Simulation summary

crystal	system	theory	remark	quadrupole coupling C_Q of ¹¹⁵In [MHz]	field-gradient asymmetry η
InGaZnO4 in the amorphous phase	In atom (bonded to 5 O; 2.12 Å from the defect) at an O vacancy holding one H (charge +1; as H on metal; the missing O was bonded to 3 In and 1 Ga; nearest metals In at 1.9 Å, In at 2.1 Å, Ga at 2.4 Å, In at 2.4 Å and Ga at 3.3 Å)	r2SCAN meta-GGA	such values missed their lab check, which had only other elements; a learned potential made the glass; includes a lasting rearrangement of the glass; the sign means little, as η is near 1	174	0.96